First-principles data

According to PBEsol, Co1 Ge4 Ni2 Ti1 in Pm has a formation energy per atom of -0.3 eV atom⁻¹.